Simulation summary

GGA-PBE predicts that a two-dimensional crystal of Fe2PCl (uniaxial ε = -0.5% along the shortest lattice translation) has a density of states within about 0.2 eV of the Fermi level of 0.566 states/eV per atom, a spin polarisation near the Fermi level of -4.39 %, a largest spin moment on one atom of 2.562 μB, an energy relative to the unstrained cell of 0.009 meV/atom and a uniaxial stress, positive in tension of -0.001 N/m.